{"formula": "Pd(110) slab", "sg": "No. 225", "case": "film 11.0 angstroms in thickness", "xc": "DFT (PBEsol)", "near-Fermi-level density of states (DOS, window half-width ≈ 0.2 eV) [states/eV per atom]": 2.204}
{"formula": "MgH4ZnO4", "case": "neutral vacancy on the O sublattice (VO) (3-fold site) in a sheet, periodic cell with 20 atoms", "xc": "HSE06@PBE", "computed maximum bandgap in the neighbourhood of the Fermi energy [eV]": 4.036, "computed energy separation between the highest filled and lowest empty states [eV]": 4.036}
{"formula": "InScN2(110) slab", "sg": "No. 123", "case": "film 11.4 angstroms in thickness", "xc": "LAK", "remark": "doubtful: it includes the strain energy of another functional's geometry", "γ_surf [J/m2]": 0.94}
{"formula": "Na3LiH8O4Cl4", "sg": "C2/m", "xc": "DFT (PBE)", "average electron effective mass [m0]": 0.46}
{"formula": "B11 AgTi(110) slab", "sg": "No. 129", "case": "film 4.1 angstroms in thickness", "xc": "DFT (PBEsol)", "work function [eV]": 4.01}
{"formula": "VTaTi2O8", "sg": "No. 1", "xc": "LDA+U", "magnetic moment [μ_B/atom]": 0.17}
{"formula": "BiTaO4", "sg": "Pmn21", "xc": "DFT (PBEsol)", "length of lattice vector a [Å]": 3.212, "b-axis length [Å]": 11.42, "length of lattice vector c [Å]": 4.565, "theoretical density [g/cm^3]": 9.005, "average nearest-neighbor distance ⟨dNN⟩ [Å]": 2.047, "average distance from Ta to its 6 nearest neighbors [Å]": 2.021, "lab value": "BiTaO4 (phase not stated): density 9.149 g/cm³ (from XRD lattice parameters)"}
{"formula": "HfSi3O8", "sg": "P2", "xc": "HSE06 hybrid DFT", "computed maximum bandgap in the neighbourhood of the Fermi energy [eV]": 6.482, "computed energy separation between the highest filled and lowest empty states [eV]": 6.482}
{"formula": "AlSc3Ga4P8", "sg": "No. 42", "xc": "DFT (PBEsol)", "hole effective mass (harmonic mean over directions) [m0]": 0.820, "energy relative to the composition-weighted average of GaAlP2 and GaScP2 in their P-4m2 forms [meV per atom]": 17.09}
{"formula": "VNbTa2O10", "sg": "No. 6", "xc": "r2SCAN meta-GGA", "remark": "doubtful", "average electron effective mass [m0]": 1.88}
{"formula": "anhydrite (CaSO4)", "sg": "Cmcm", "case": "Y substituting for Ca, 1 in 8", "xc": "r2SCAN meta-GGA", "computed maximum bandgap in the neighbourhood of the Fermi energy [eV]": 6.470, "computed energy separation between the highest filled and lowest empty states [eV]": 0.295}
{"formula": "ZrOSe(001) slab", "sg": "No. 198", "case": "film 11.6 angstroms in thickness", "xc": "DFT (PBEsol)", "ionization potential [eV]": 4.50}
{"formula": "Mo3CrN4", "sg": "P-3m1", "case": "Al substituting for Cr, 1 in 4", "xc": "DFT (PBEsol)", "substitutional energy [eV]": -0.44}
{"formula": "NbTiSiGe", "sg": "No. 8", "xc": "r2SCAN meta-GGA", "near-Fermi-level density of states (DOS, window half-width ≈ 0.4 eV) [states/eV per atom]": 0.437}
{"formula": "PtAs2", "sg": "Pa-3", "case": "Ir substituting for Pt, 1 in 8", "xc": "LAK", "remark": "doubtful: it includes the strain energy of another functional's geometry", "substitutional energy [eV]": 0.25}
{"formula": "epsilon-FeSi", "sg": "P213", "case": "(001) surface, 8.8 Å film", "xc": "DFT (PBEsol)", "remark": "doubtful", "work function [eV]": 4.67}